Compound & System & Method & Remark & ¹⁷O quadrupolar coupling constant C_Q [MHz] \\
\hline
non-crystalline InGaZnO$_{4}$ formed by cooling at 3 kelvin per picosecond & O atom (bonded to 1 Ga and 3 Zn; 2.63 Å from the defect) at interstitial H (charge -1; as H on metal; nearest metals Ga at 1.6 Å, Zn at 2.0 Å, Ga at 2.7 Å, Ga at 2.8 Å and Zn at 3.0 Å) & HSE06 on r2SCAN geometries & such values missed their lab check; a learned potential made the glass; usually not the lowest form at this charge & 2.65 \\